Formula; Symmetry; Case; Functional; Result
ScZrGe4; Amm2; (010) surface, 3.8 Å film; PBEsol; density of states within about 0.2 eV of the Fermi level 0.400 states/eV per atom
Zr3S2Se3Te; Cm, #8; -; rVV10; "density of states within about 0.2 eV of the Fermi level 0.132 states/eV per atom; shear modulus (Hill average) 20.67 GPa; Young's modulus (Hill average) 51.14 GPa; Poisson's ratio (Hill average) 0.237"
AlZn3Zr4; P4/mmm, #123; -; r2SCAN+SOC; density of states within about 0.2 eV of the Fermi level 0.627 states/eV per atom
CoRu7; P-6m2, #187; (11-20)-oriented surface, 6.7-Å-thick slab; r2SCAN; "density of states within about 0.2 eV of the Fermi level 1.028 states/eV per atom; spin polarisation near the Fermi level 0.50 %; largest spin moment on one atom 2.124 μB"